Calculated properties

Formula  Space group  Functional  Result
Pb2CdBr6  P-31m  HSEsol  calculated E_gap 3.5 eV
WRuCo4  F-43m  PET-OMat-S (machine-learned potential)  minimum optical phonon frequency ω_min at the Γ point (imaginary modes negative) 67.31 cm^-1